Crystal, Symmetry, Method, Result
orthorhombic Zr₂TiAg₂, "Cmmm, no. 65", r2SCAN, interband ε2 at 3 eV 12; interband ε2 at 5 eV 7.1
Hf2Pd2Ge, P4/mbm, r2SCAN, interband ε2 at 0.5 eV 33; interband ε2 at 0.75 eV 31; interband ε2 at 1 eV 35; interband ε2 at 1.25 eV 43; interband ε2 at 1.5 eV 33; interband ε2 at 2 eV 24